First-principles data

CCSD(T)//ωB97X-D3(BJ) predicts that the gas-phase ion-pair formation e⁻ + SbCl3(NHMe2) → SbCl2(NHMe2)⁺ + Cl⁻ + e⁻ (remark: not checked against measurements) has a thermodynamic threshold energy at 0 K of 6.01 eV. CCSD(T)//ωB97X-D3(BJ) predicts that the gas-phase dissociative ionization e⁻ + BH(tBu)2 → BH(tBu) + tBu⁺ + 2 e⁻ (remark: not checked against measurements) has a thermodynamic threshold energy at 0 K of 10.82 eV. CCSD(T)//ωB97X-D3(BJ) predicts that the gas-phase ion-pair formation e⁻ + ScCl2(OiPr) → ScCl(OiPr)⁺ + Cl⁻ + e⁻ (remark: not checked against measurements) has a thermodynamic threshold energy at 0 K of 8.04 eV. ωB97M-V//ωB97X-D3(BJ) predicts that the gas-phase dissociative ionization e⁻ + WCl5(NMe3) → WCl4(NMe3)⁺ + Cl + 2 e⁻ (remark: not checked against measurements) has a thermodynamic threshold energy at 0 K of 9.94 eV. PBE0-D3(BJ)//ωB97X-D3(BJ) gives the gas-phase ion-pair formation e⁻ + CrCp(NH2) → CrCp⁺ + NH2⁻ + e⁻ (remark: not checked against measurements) a thermodynamic threshold energy at 0 K of 9.38 eV. ωB97M-V//ωB97X-D3(BJ) gives the gas-phase ion-pair formation e⁻ + GeH(NMe2) → GeH⁻ + NMe2⁺ (rearranged) + e⁻ (remark: not checked against measurements) a thermodynamic threshold energy at 0 K of 7.96 eV. ωB97M-V//ωB97X-D3(BJ) gives the gas-phase dissociative ionization e⁻ + MnCp(C2H4)(CO)2 → Mn(C2H4)(CO)2 + Cp⁺ + 2 e⁻ (remark: not checked against measurements; the double hybrid and the other functionals disagree) a thermodynamic threshold energy at 0 K of 11.99 eV. r²SCAN-D4//ωB97X-D3(BJ) predicts that the gas-phase dissociative ionization e⁻ + SnCl(NMe2) → SnCl + NMe2⁺ (rearranged) + 2 e⁻ (remark: not checked against measurements) has a thermodynamic threshold energy at 0 K of 8.62 eV.